According to HSE06, a Cl interstitial defect (Cl_i) in alpha-Al2O3 (R-3c) (ground-state configuration along the migration path) (remark: a rival form or path lies close; not checked against measurements) has a lowest principal value of the elastic dipole (positive if it expands the crystal) (charge +1, Fermi level at the valence band top) of 22.4 eV, a middle principal value of the elastic dipole (positive if it expands the crystal) (charge +1, Fermi level at the valence band top) of 37.7 eV and a highest principal value of the elastic dipole (positive if it expands the crystal) (charge +1, Fermi level at the valence band top) of 42.9 eV.
According to r2SCAN, Si on Hf's site next to a vacancy of Hf in monoclinic HfO2 (P21/c) (in the lowest form on its migration path) (remark: a rival form or path lies close; not checked against measurements) has a lowest principal value of the elastic dipole (positive if it expands the crystal) (charge -4, Fermi level at the valence band top) of 5.0 eV, a middle principal value of the elastic dipole (positive if it expands the crystal) (charge -4, Fermi level at the valence band top) of 7.9 eV and a highest principal value of the elastic dipole (positive if it expands the crystal) (charge -4, Fermi level at the valence band top) of 23.7 eV.
At the DD-r²SCAN level, a W–vacancy defect pair (W_In–Va_Zn) in InGaZnO4 (P2/m) (cation-ordered supercell, global-minimum configuration found per charge state) (remark: the supercell may bias an open shell's anisotropy; not checked against measurements) shows a lowest principal value of the elastic dipole (positive if it expands the crystal) (charge 0) of -6.7 eV, a middle principal value of the elastic dipole (positive if it expands the crystal) (charge 0) of -5.7 eV and a highest principal value of the elastic dipole (positive if it expands the crystal) (charge 0) of -0.3 eV.
According to HSE06, an As–F defect pair (As_Si–F_i) in 4H-SiC (energetically preferred configuration in each charge state) (remark: the pair may not be bound; not checked against measurements) has a lowest principal value of the elastic dipole (positive if it expands the crystal) (charge +2, Fermi level at the valence band top) of 11.7 eV, a middle principal value of the elastic dipole (positive if it expands the crystal) (charge +2, Fermi level at the valence band top) of 12.0 eV and a highest principal value of the elastic dipole (positive if it expands the crystal) (charge +2, Fermi level at the valence band top) of 28.2 eV.
According to DD-r²SCAN, a C–Ga defect pair (C_Si–Ga_Si) in diamond cubic Si (energetically preferred configuration in each charge state) has a lowest principal value of the elastic dipole (positive if it expands the crystal) (charge -1, Fermi level at the valence band top) of -13.7 eV, a middle principal value of the elastic dipole (positive if it expands the crystal) (charge -1, Fermi level at the valence band top) of -13.7 eV and a highest principal value of the elastic dipole (positive if it expands the crystal) (charge -1, Fermi level at the valence band top) of -12.5 eV.
At the r2SCAN level, a vacant In site (Va_In) in CuAu-I ordered InGaAs2 (atomically ordered alloy, global-minimum geometry for each charge state q) (remark: not checked against measurements) shows a lowest principal value of the elastic dipole (positive if it expands the crystal) (charge -1, Fermi level at the valence band top) of -14.0 eV, a middle principal value of the elastic dipole (positive if it expands the crystal) (charge -1, Fermi level at the valence band top) of -14.0 eV and a highest principal value of the elastic dipole (positive if it expands the crystal) (charge -1, Fermi level at the valence band top) of -3.5 eV.
At the HSE06 level, Ge substituting for Si (Ge_Si) in alpha-quartz SiO2 (P3221) (energetically preferred configuration in each charge state) (remark: not checked against measurements) shows a lowest principal value of the elastic dipole (positive if it expands the crystal) (charge 0) of -0.4 eV, a middle principal value of the elastic dipole (positive if it expands the crystal) (charge 0) of 0.0 eV and a highest principal value of the elastic dipole (positive if it expands the crystal) (charge 0) of 1.5 eV.
According to HSE06, a Si self-interstitial (Si_i) in β-Si3N4 (P63/m) (energetically preferred configuration in each charge state) (remark: the supercell may bias an open shell's anisotropy; not checked against measurements) has a lowest principal value of the elastic dipole (positive if it expands the crystal) (charge +1, Fermi level at the valence band top) of 0.0 eV, a middle principal value of the elastic dipole (positive if it expands the crystal) (charge +1, Fermi level at the valence band top) of 9.8 eV and a highest principal value of the elastic dipole (positive if it expands the crystal) (charge +1, Fermi level at the valence band top) of 9.8 eV.